Computed values

Compound; Symmetry; Method; Computed band gap [eV]
Rb2CuCl5; I4mm; HSE06; 1.11